Calculated properties

Formula & System & Functional & Remark & Result \\
\hline
gas-phase reaction SbH2(OEt) → SbH2(OH) + C2H4 & - & transition-state theory on r2SCAN-D4//PBE0-D3(BJ) & not checked against measurements & common logarithm of the unimolecular rate coefficient in the high-pressure limit (s⁻¹), 200 °C -12.4; common logarithm of the unimolecular rate coefficient in the high-pressure limit (s⁻¹), 300 °C -7.7; common logarithm of the unimolecular rate coefficient in the high-pressure limit (s⁻¹), 400 °C -4.5 \\
low-density amorphous InGaZnO4 (5.24 g/cm³) & O atom (bonded to 1 In, 1 Ga and 2 Zn; 2.69 Å from the defect) at an O vacancy holding one H (charge -1; as H on metal; the missing O was bonded to 2 In and 1 Ga; nearest metals In at 1.6 Å, In at 2.0 Å, In at 2.9 Å, In at 3.5 Å and Ga at 3.5 Å) & LAK on r2SCAN geometries & such values missed their lab check; a learned potential made the glass; metals trap two of the electrons, and in HSE06 such forms are almost never as stable as charge +1 & oxygen-17 quadrupolar coupling C_Q -1.59 MHz \\